Simulation summary

| crystal | case | functional | remark | result |
|---|---|---|---|---|
| amorphous oxide of In and Zn in the atomic ratio 1:5 | O atom (bonded to 4 Zn; 3.43 Å from the defect) (the lower in coupling of 2 such) at an O vacancy (charge +2; the missing O was bonded to 4 Zn; nearest metals Zn at 1.9 Å, Zn at 2.0 Å, Zn at 2.1 Å, Zn at 2.5 Å and Zn at 2.9 Å) | LAK on r2SCAN geometries | such values missed their lab check; a learned potential made the glass | oxygen-17 quadrupolar coupling C_Q -1.80 MHz |
| amorphous oxide with a metal composition of In:Ga:Zn = 1:4:1 | O atom (bonded to 3 Ga; 2.30 Å from the defect) at an O vacancy holding one H (charge -1; as H on metal; the missing O was bonded to 1 In and 2 Ga; nearest metals Ga at 1.5 Å, In at 1.6 Å, Ga at 2.3 Å, Ga at 3.3 Å and Zn at 3.6 Å) | HSE06 on r2SCAN geometries | such values missed their lab check; a learned potential made the glass; metals trap two of the electrons, and in HSE06 such forms are almost never as stable as charge +1 | oxygen-17 quadrupolar coupling C_Q 7.35 MHz |
| amorphous oxide with a metal composition of In:Ga:Zn = 5:1:6 | O atom (bonded to 1 In and 3 Zn; 2.99 Å from the defect) at an O vacancy holding one H (charge -1; as H on metal; the missing O was bonded to 1 In, 1 Ga and 2 Zn; nearest metals Zn at 2.0 Å, In at 2.1 Å, Zn at 2.3 Å, Ga at 2.4 Å and Zn at 2.9 Å) | LAK on r2SCAN geometries | such values missed their lab check; a learned potential made the glass; it may ionize in a larger cell; metals trap two of the electrons, and in HSE06 such forms are almost never as stable as charge +1 | oxygen-17 quadrupolar coupling C_Q 3.70 MHz |
| amorphous InGaZnO4 quenched at 270 K/ps | O atom (bonded to 3 In and 1 Zn; 2.83 Å from the defect) at an O vacancy holding one H (charge +1; as H on metal; the missing O was bonded to 2 In and 2 Zn; nearest metals Zn at 2.0 Å, Zn at 2.0 Å, In at 2.1 Å, Zn at 3.2 Å and Ga at 3.3 Å) | LAK on r2SCAN geometries | such values missed their lab check; a learned potential made the glass; includes a lasting rearrangement of the glass | oxygen-17 quadrupolar coupling C_Q 2.25 MHz |
| amorphous oxide with a metal composition of In:Ga:Zn = 1:1:2 | O atom (bonded to 4 Zn; 3.27 Å from the defect) at an O vacancy holding one H (charge +1; as H on metal; the missing O was bonded to 1 In, 1 Ga and 2 Zn; nearest metals Zn at 2.0 Å, Zn at 2.0 Å, In at 2.2 Å, Ga at 2.5 Å and Zn at 3.4 Å) | LAK on r2SCAN geometries | such values missed their lab check; a learned potential made the glass | oxygen-17 quadrupolar coupling C_Q -0.77 MHz |
| amorphous In-Zn oxide (In:Zn = 2:1) | O atom (bonded to 3 In; 2.52 Å from the defect) at interstitial H (charge -1; as H on metal; nearest metals In at 1.9 Å, In at 1.9 Å, In at 3.0 Å, In at 3.1 Å and In at 3.4 Å) | LAK on r2SCAN geometries | such values missed their lab check; a learned potential made the glass; the structure isn't a minimum in HSE06; usually not the lowest form at this charge | oxygen-17 quadrupolar coupling C_Q 3.36 MHz |
| amorphous In-Ga-Zn oxide (In:Ga:Zn = 2:1:2) | O atom (bonded to 1 In, 1 Ga and 2 Zn; to 1 In, 1 Ga and 1 Zn without the defect; 2.96 Å from the defect) at interstitial H (charge -1; as H on metal; nearest metals Zn at 1.5 Å, Zn at 1.9 Å, Zn at 2.3 Å, In at 2.7 Å and Zn at 3.3 Å) | r2SCAN | such values missed their lab check; a learned potential made the glass; usually not the lowest form at this charge; includes a lasting rearrangement of the glass | oxygen-17 quadrupolar coupling C_Q 2.68 MHz; EFG asymmetry parameter η 0.71 |
| amorphous oxide with a metal composition of In:Ga:Zn = 3:1:2 | O atom (bonded to 2 In and 1 Zn at 2.03 to 2.24 Å), quenched sample no. 2, free of defects | r2SCAN with semicore states | such values missed their lab check; a learned potential made the glass | oxygen-17 quadrupolar coupling C_Q -2.48 MHz |
| amorphous oxide with a metal composition of In:Ga:Zn = 10:1:1 | O atom (bonded to 3 In and 1 Zn; 3.16 Å from the defect) at an O vacancy (charge +2; the missing O was bonded to 3 In; nearest metals In at 2.1 Å, In at 2.3 Å, In at 2.5 Å, In at 2.9 Å and In at 3.4 Å) | HSE06 on r2SCAN geometries | such values missed their lab check; a learned potential made the glass | oxygen-17 quadrupolar coupling C_Q -2.67 MHz |
| amorphous oxide with a metal composition of In:Ga:Zn = 2:2:1 | O atom (bonded to 1 In and 2 Ga at 1.81 to 2.09 Å), quenched sample no. 1, free of defects | HSE06 on r2SCAN geometries | such values missed their lab check; a learned potential made the glass | oxygen-17 quadrupolar coupling C_Q 3.46 MHz |
| amorphous oxide with a metal composition of In:Ga:Zn = 1:3:2 | O atom (bonded to 1 In, 1 Ga and 2 Zn; 2.96 Å from the defect) at an O vacancy holding two H (charge +2; as one H on metal and a hydroxyl; the missing O was bonded to 2 Ga and 1 Zn; nearest metals Ga at 1.7 Å, Zn at 1.9 Å, Ga at 2.5 Å, Ga at 3.1 Å and In at 3.5 Å) | r2SCAN | such values missed their lab check; a learned potential made the glass | oxygen-17 quadrupolar coupling C_Q -4.40 MHz; EFG asymmetry parameter η 0.84 |
| amorphous oxide of In and Zn in the atomic ratio 1:1 | O atom (bonded to 3 In and 1 Zn; 3.94 Å from the defect) at interstitial H (charge -1; as a hydroxyl; nearest metals Zn at 2.4 Å, Zn at 2.5 Å, In at 2.5 Å, In at 2.6 Å and In at 2.7 Å) | r2SCAN | such values missed their lab check; a learned potential made the glass; it may ionize in a larger cell; metals trap two of the electrons, and in HSE06 such forms are almost never as stable as charge +1; includes a lasting rearrangement of the glass | oxygen-17 quadrupolar coupling C_Q 2.79 MHz; EFG asymmetry parameter η 0.77 |